compound  space group  case  functional  result
LaSc2Ga3  P4/mmm  -  r2SCAN meta-GGA  lowest optical phonon at the zone centre (negative if imaginary) 76.32 cm⁻¹
SrAg2S2  I41/amd  +1% uniaxial strain along [110]  r2SCAN meta-GGA  volume 24.0 Å³/atom
ZrTi3O2S2  P3m1  -  HSE06 hybrid DFT  volume 12.6 Å³/atom
Tl6WO12  R-3  -  r2SCAN meta-GGA  volume 13.6 Å³/atom
CsRb2SbF6  R3  -  DFT (PBEsol)  shear modulus (Hill average) 7.30 GPa; Young's modulus (Hill average) 19.55 GPa; elastic constant C11 39.76 GPa; elastic constant C12 25.05 GPa; elastic constant C13 13.34 GPa; elastic constant C33 19.79 GPa
LuPtP  Amm2  -  r2SCAN meta-GGA  lattice constant a 3.793 Å; lattice constant b 4.074 Å; lattice constant c 7.049 Å; density 12.23 g/cm³; mean distance to the nearest neighbour 2.573 Å; mean distance from Pt to its 3 nearest neighbours 2.351 Å
TiNb2Al9  Fmmm  at 5 GPa  LDA (VWN)  density of states within about 0.4 eV of the Fermi level 0.280 states/eV per atom
TiPtGe  P63mc  -  HSE06 hybrid DFT  bulk modulus 156 GPa